First-principles data

Calculations on hafnium-site ruthenium in monoclinic hafnium(IV) oxide (charge -1, spin 1/2, about C1 symmetry, nucleus: Hf with 7 O at 2.04 to 2.25 Å, 3.32 Å from the atom with the most spin) with r2SCAN on HSE06 geometries yield an atomic spin population (Voronoi partitioning) of 0.001 electrons.
Calculations on nitrogen on the oxygen site in sinoite (disilicon dinitride oxide) (charge 0, spin 1/2, about Cs symmetry, nucleus: Si with 4 N at 1.70 to 1.72 Å, 1.7 Å from the atom with the most spin, mean of 2 alike) with r2SCAN on HSE06 geometries yield an atomic spin population (Voronoi partitioning) of -0.002 electrons.
With DD-PBE0 on HSE06 geometries, we obtain for the platinum–oxygen complex (Pt_Si–O_i) in elemental silicon (Si) (charge -1, spin 1/2, about Cs symmetry, nucleus: Si with 1 Pt at 2.29 Å and 3 Si at 2.32 to 2.40 Å, 2.29 Å from the atom with the most spin) (remark: sensitive to the k-mesh) an atomic spin population (Voronoi partitioning) of 0.027 electrons.
With r2SCAN on HSE06 geometries, we obtain for interstitial C next to interstitial N in 4H-SiC in P63mc (4H polytype, charge 0, spin 1/2, about C1 symmetry, nucleus: C with 2 C at 1.43 to 1.50 Å and 1 Si at 1.72 Å, part of the defect and with the most spin) (remark: this charge is never the stable one) an atomic spin population (Voronoi partitioning) of 0.508 electrons.
With DD-PBE0 on HSE06 geometries, we obtain for silicon-site arsenic in beta-trisilicon tetranitride (charge 0, spin 1/2, about Cs symmetry, nucleus: Si with 4 N at 1.72 to 1.74 Å, 5.87 Å from the atom with the most spin, mean of 2 alike) (remark: this charge is never the stable one) an atomic spin population (Voronoi partitioning) of 0.004 electrons.
Calculations on a substitutional fluorine dopant in diamond (carbon) (charge +2, spin 1/2, about C3v symmetry, nucleus: C with 4 C at 1.53 to 1.55 Å, 2.53 Å from the atom with the most spin, mean of 3 alike, the lower in isotropic coupling's size of 2 such) with r2SCAN on HSE06 geometries yield an atomic spin population (Voronoi partitioning) of 0.005 electrons.
Calculations on the hafnium–oxygen complex (Hf_Si–O_i) in low quartz (silicon(IV) oxide) (charge -1, spin 1/2, about C1 symmetry, nucleus: Hf with 5 O at 1.94 to 2.05 Å, part of the defect, 2.04 Å from the atom with the most spin) with PBEsol on HSE06 geometries yield an atomic spin population (Voronoi partitioning) of -0.011 electrons.
With HSE06, we obtain for Cl on O's site in monoclinic ZrO2 in P21/c (charge 0, spin 1/2, on the O site with 3 Zr at a mean 2.09 Å, about C1 symmetry, nucleus: Zr with 7 O at 2.06 to 2.30 Å, 5.58 Å from the atom with the most spin) an atomic spin population (Voronoi partitioning) of 0.005 electrons, an atomic s spin population ρ_s (PAW sphere) of 0.001 electrons and a d-projected spin magnetization within the atom's PAW sphere of 0.003 electrons.
Calculations on gallium-site manganese in β-gallium sesquioxide (charge +1, spin 3/2, on the Ga site with 6 O at a mean 2.00 Å, about Cs symmetry, nucleus: Mn with 6 O at 1.87 to 1.97 Å, part of the defect and with the most spin) with PBEsol on HSE06 geometries yield an atomic spin population (Voronoi partitioning) of 2.717 electrons.
With PBEsol on HSE06 geometries, we obtain for hafnium-site titanium in ordered Hf0.5Zr0.5O2 in Pc (polar orthorhombic phase, Hf and Zr in alternate (001) planes, charge +1, spin 1/2, about C1 symmetry, nucleus: Hf with 7 O at 2.09 to 2.24 Å, 2.13 Å from the atom with the most spin) (remark: a lower, rearranged state exists) an atomic spin population (Voronoi partitioning) of -0.006 electrons.
With DD-PBE0 on HSE06 geometries, we obtain for gallium-site titanium in gallium mononitride (GaN) (charge 0, spin 1/2, about Cs symmetry, nucleus: Ti with 4 N at 1.99 to 2.04 Å, part of the defect and with the most spin) an atomic spin population (Voronoi partitioning) of 0.872 electrons.
With DD-PBE0 on HSE06 geometries, we obtain for gallium-site chromium in indium gallium zinc oxide (InGaZnO4) in P2/m (Ga and Zn ordered in rows, charge +2, spin 1/2, about Cs symmetry, nucleus: In with 6 O at 2.13 to 2.27 Å, 3.61 Å from the atom with the most spin, mean of 2 alike) an atomic spin population (Voronoi partitioning) of 0.003 electrons.
With HSE06, we obtain for a vacant indium site in indium monophosphide (InP) (charge -1, spin 1, about C2v symmetry, nucleus: P with 4 In at 2.56 to 2.57 Å, 4.09 Å from the atom with the most spin, mean of 4 alike) (remark: a lower, rearranged state exists; the ground state is unsure) an atomic spin population (Voronoi partitioning) of 0.041 electrons, an atomic s spin population ρ_s (PAW sphere) of 0.002 electrons and a PAW-sphere p spin population of the atom of 0.024 electrons.